Computed values

At the HSE06-D3(BJ) on r2SCAN+rVV10 geometries level, one O atom on free-standing pristine monolayer h-BN (remark: r2SCAN+rVV10 missed the one such barrier measured; bonds of the sheet break open; partly strain, at r2SCAN+rVV10's lattice constant) shows an energy of the penetration transition state with respect to the isolated atom of 2.33 eV and an energy relative to ½ O2 (at the transition state for passing through) of 5.01 eV.

According to transition-state theory on rev-vdW-DF2//r2SCAN+rVV10, the reaction Hf(NMe2)4 → Hf(NMe2)3* + NMe2* (Hf(NMe2)4 = tetrakis(dimethylamido)hafnium) at a full inhibitor layer of iodoethane (bound by EtI → C2H5* + I*; 2.7 per nm²) on clean copper (111) surface (1.48 nm² cell, gas at 10 Pa) (remark: not checked against measurements; an unconfirmed saddle; the inhibitors move aside, over an unknown barrier; with estimated vibrations) has a log10 of the rate constant from the adsorbed state in s⁻¹ at 250 °C of -7.0.